First-principles data

* cubic Mn<sub>4</sub>ScZr (space group F-43m): DFT (PBEsol) elastic modulus C<sub>44</sub> 27.45 GPa, maximum site-projected spin moment 0.529 μB, ν (Hill average) 0.425, longitudinal sound velocity v<sub>l</sub> (polycrystalline) 5.688 km/s, v<sub>t</sub> (polycrystal) 2.055 km/s, Debye temperature from elastic constants 291.3 K
* tetragonal ordered Ta<sub>0.5</sub>Nb<sub>0.5</sub>Pd (space group P4/mmm): MACE-MPA-0 (machine-learned potential) elastic modulus C<sub>44</sub> 96.86 GPa, ν (Hill average) 0.349
* cubic CuPRu (space group F-43m): SOGGA elastic modulus C<sub>44</sub> 71.61 GPa, ν (Hill average) 0.353, longitudinal sound velocity v<sub>l</sub> (polycrystalline) 6.185 km/s, v<sub>t</sub> (polycrystal) 2.947 km/s, Debye temperature from elastic constants 418.7 K
* tetragonal AlCu<sub>6</sub>Mo (space group P4/mmm): PET-OMat-S (machine-learned potential) elastic modulus C<sub>44</sub> 86.72 GPa, ν (Hill average) 0.393, longitudinal sound velocity v<sub>l</sub> (polycrystalline) 4.799 km/s, v<sub>t</sub> (polycrystal) 2.013 km/s, Debye temperature from elastic constants 289.7 K
* LaCu2Ga (space group R-3m): MACE-MPA-0 (machine-learned potential) elastic modulus C<sub>44</sub> 22.26 GPa, ν (Hill average) 0.303, longitudinal sound velocity v<sub>l</sub> (polycrystalline) 3.847 km/s, v<sub>t</sub> (polycrystal) 2.046 km/s, Debye temperature from elastic constants 251.1 K
* trigonal CNNb<sub>2</sub>W<sub>2</sub> (space group P3m1): PET-MAD-S 1.6 (machine-learned potential) elastic modulus C<sub>44</sub> 52.12 GPa, ν (Hill average) 0.382, longitudinal sound velocity v<sub>l</sub> (polycrystalline) 5.358 km/s, v<sub>t</sub> (polycrystal) 2.340 km/s, Debye temperature from elastic constants 333.7 K
* tetragonal GaInMg<sub>5</sub> (space group P4/mmm): SevenNet-0 (machine-learned potential) elastic modulus C<sub>44</sub> 10.46 GPa, ν (Hill average) 0.369, longitudinal sound velocity v<sub>l</sub> (polycrystalline) 4.056 km/s, v<sub>t</sub> (polycrystal) 1.848 km/s, Debye temperature from elastic constants 217.9 K
* tetragonal HfTaZn<sub>2</sub> (space group P4/mmm): PET-OMat-S (machine-learned potential) elastic modulus C<sub>44</sub> 91.46 GPa, ν (Hill average) 0.320, longitudinal sound velocity v<sub>l</sub> (polycrystalline) 4.018 km/s, v<sub>t</sub> (polycrystal) 2.067 km/s, Debye temperature from elastic constants 267.7 K
* tetragonal BeCN<sub>2</sub> (space group I-4m2): PET-OMat-S (machine-learned potential) elastic modulus C<sub>44</sub> 11.53 GPa, ν (Hill average) 0.356
* trigonal ordered Sn<sub>0.25</sub>Ge<sub>0.125</sub>Si<sub>0.625</sub> (space group P3m1): hybrid DFT (HSE06) elastic modulus C<sub>44</sub> 41.11 GPa, ν (Hill average) 0.223, hardness (Vickers, empirical estimate) 7.750 GPa, longitudinal sound velocity v<sub>l</sub> (polycrystalline) 6.053 km/s, v<sub>t</sub> (polycrystal) 3.616 km/s, Debye temperature from elastic constants 414.1 K
* trigonal Al<sub>4</sub>CuTi (space group P3m1): EAM (force field) elastic modulus C<sub>44</sub> 26.20 GPa, ν (Hill average) 0.334, longitudinal sound velocity v<sub>l</sub> (polycrystalline) 5.566 km/s, v<sub>t</sub> (polycrystal) 2.778 km/s, Debye temperature from elastic constants 367.1 K
* trigonal Ag<sub>2</sub>SrTe<sub>2</sub> (space group P-3m1): hybrid DFT (HSE06) (remark: doubtful: the cell is unstable against strain in DFT) elastic modulus C<sub>44</sub> 3.19 GPa, ν (Hill average) 0.393